DFT results

Q: What does LDA give for CdS (P63/mmc)?
A: The lowest optical phonon at the zone centre (negative if imaginary) is 60.00 cm⁻¹.

Task: estimate the PBEsol result for LuYO₃ (No. 156) (remark: without LO-TO splitting).
Answer: highest zone-center phonon frequency 524 cm-1

Q: What does LDA give for SrGa2Al2 (Imm2)?
A: The density of states within about 0.2 eV of the Fermi level is 0.240 states/eV per atom.

Q: What does PBE give for potassium triselenide (No. 36) (biaxial ε_∥ = -3%, (010) plane)?
A: The calculated smallest direct gap is 0.867 eV.

Task: estimate the LAK result for Y₂Al₃B₃N₈ (No. 6) (at the lattice parameters of In₂Al₃B₃N₈).
Answer: calculated band gap 1.95 eV

Task: estimate the PET-MAD-S 1.6 (machine-learned potential) result for BaPd2PGe (P4mm) (remark: without LO-TO splitting).
Answer: highest zone-center phonon frequency 229 cm-1

Task: estimate the PBEsol result for BaSrF2I2 (R-3m).
Answer: density 4.527 g/cm³, mean distance to the nearest neighbour 2.949 Å, lattice constant a 4.261 Å, lattice constant c 36.16 Å and mean distance from the I site to its 7 nearest neighbours 3.643 Å

Q: What does r2SCAN give for BaLaNi2S6 (Fm-3m)?
A: The density of states within about 0.2 eV of the Fermi level is 0.621 states/eV per atom.

Task: estimate the PBE result for NbTaV₂O₈ (No. 6) (biaxial ε_∥ = +0.5%, (001) plane).
Answer: longest distance from Ta to its first shell of neighbours 2.150 Å and strain normal to the (001) plane -0.587 %

Task: estimate the PBEsol result for Mg₆S₃Te₂Se (No. 157) (remark: doubtful).
Answer: hole mass (harmonic mean over directions) 0.525 m_e

Task: estimate the PBEsol result for LuCuS₂ (No. 156) (remark: without LO-TO splitting).
Answer: highest zone-center phonon frequency 349 cm-1

Q: What does rev-vdW-DF2 give for Ge₄SSe₂Te (No. 6) (-1.5% strain applied along the [010] axis)?
A: The volume is 24.1 Å³/atom.

Q: What does PBE+D2 give for Cu₂GaAlO₄ (No. 10)?
A: The mean electron effective mass is 0.55 m_e.

Q: What does LDA (VWN) give for indium monosulfide (No. 194) (NiAs-type before relaxation)?
A: The density of states within about 0.2 eV of the Fermi level is 0.336 states/eV per atom and the mean Fermi velocity is 7.318 10⁵ m/s.

Q: What does PBEsol give for AgCu₄NiSn₂ (No. 6) (ε_biax = +1.6% in the (010) plane, all other strains zero)?
A: The density of states within about 0.2 eV of the Fermi level is 0.352 states/eV per atom, the energy relative to the unstrained cell is 5.346 meV/atom and the mean in-plane stress, positive in tension is 3.898 GPa.

Q: What does PET-OMat-S (machine-learned potential) give for In5PAs4 (R3m)?
A: The volume is 29.0 Å³/atom.